Calculated properties

SnB4O7 (tin(II) tetraborate) (Cc, No. 9) | r²SCAN | volume per atom: 12.7 Å^3/atom
IrZn (P-6m2, No. 187), without spin polarization | r²SCAN | volume per atom: 13.8 Å^3/atom